Calculated properties

- Sr2HgSbAs (space group Cmc21): r2SCAN+rVV10 shifted to the HSE06 gap RI (long-wavelength limit) 3.55, high-frequency relative permittivity 12.6, 589 nm refractive index 3.93, long-wavelength refractive-index anisotropy 0.485, double refraction for 589 nm light 0.699, direct optical absorption onset E_onset at 1 μm⁻¹ 0.54 eV
- strontium oxide (space group P63/mmc): r2SCAN shifted to the HSE06 gap direct optical absorption onset E_onset at 1 μm⁻¹ 4.60 eV, calculated onset energy in excess of the band gap E_g 0.08 eV, direct optical absorption onset E_onset at 10 μm⁻¹ 4.94 eV, direct-transition absorption coefficient α(589 nm) 0.00 per μm, maximum theoretical PV efficiency for a 0.5-micrometer-thick absorber (direct absorption only) 0.0 %
- Zr2MgScN (space group P4/mmm): DFT (r2SCAN) electric field gradient V_zz at N 0.88 ×10²¹ V/m², asymmetry parameter of the electric field gradient at N 0.00, N NQCC (absolute value) 0.433 MHz, highest ν_NQR(N) 0.325 MHz
- WNb6Ta5 (space group Immm): DFT (r2SCAN) wavelength of the dip in reflectivity 570 nm, dip reflectance 48 %
- Zn8PtCa3 (space group R-3m): DFT (r2SCAN) calculated E_g (with SOC) 0.00 eV
- KLiPuCl6 (space group P-31c): r2SCAN+rVV10 E above hull 14 meV atom⁻¹, E_coh per atom 3.76 eV per atom, volumetric mass density 3.25 g/cm³, formation energy per atom including spin-orbit coupling -2.199 eV per atom
- ThNaKBr6 (space group P-31c): r2SCAN+rVV10 average volume per atom 36.4 Å^3/atom
- Pt2CoGe4 (space group C2/m): DFT (r2SCAN) second-order elastic constant C44 78.5 GPa, second-order elastic constant C55 92.7 GPa, second-order elastic constant C66 83.1 GPa, second-order elastic constant C15 -39.4 GPa, second-order elastic constant C25 12.2 GPa, second-order elastic constant C35 -4.8 GPa
- Sn3Ni4La2Ge (space group P-4m2): DFT (r2SCAN) bare intraband plasma frequency ħω_p 4.25 eV, smallest eigenvalue of the unscreened plasma frequency tensor 3.35 eV, lowest plasmon energy 14.03 eV, −Re(ε)/Im(ε) at a wavelength of 633 nm 0.11, solar energy absorption of an opaque layer 45 %, VLT (10 nm film) 37 %
- In5Sc4Y (space group P4/mmm): DFT (r2SCAN) modulus of elasticity in shear 31.8 GPa, Young's modulus 82.8 GPa, Poisson ratio 0.30, volumetric mass density 6.07 g/cm³, K 69.3 GPa, elastic anisotropy index Aᵁ 3.0
- MoErC2 (space group Pnma): DFT (r2SCAN) perceptual lightness L* 75, CIE 1976 a* coordinate 2, CIE 1976 b* coordinate 2, metric chroma C*_ab 3
- Zn3Au2Pt (space group P4/mmm): DFT (r2SCAN) real part of the dielectric constant at a wavelength of 633 nm -14, ε″(633 nm) 6.4
- Pt6FeTa2 (space group C2/m): DFT (r2SCAN) electronic DOS at the Fermi energy 0.42 per eV per atom
- In2ZnTe2Se2 (space group C2): r2SCAN+rVV10 average volume per atom 30.2 Å^3/atom
- SnZn2CuSe4 (space group I-42m): r2SCAN+rVV10 VLT (10 nm film) 67 %, width of the energy range where the principal components of Re ε differ in sign 0.28 eV, avg. Im ε_inter for λ from 800 to 2500 nm 2.1
- AlPt2TiCa (space group I-4m2): DFT (r2SCAN) Ca 3d partial density of states at the Fermi level per eV per Ca atom 0.54, Ti 3d partial density of states at the Fermi level per eV per Ti atom 1.70, Pt 5d partial density of states at the Fermi level per eV per Pt atom 0.27, Al 3p partial density of states at the Fermi level per eV per Al atom 0.69